Calculated properties

- B diffusion along the Σ5 (001) twist grain boundary in bcc W: PBEsol (remark: the same calculation in r2SCAN missed its lab check) ΔE_sub of B relative to the most stable B state there 1.83 eV, excess energy of B on an interstitial site over the most favorable B configuration there 0.00 eV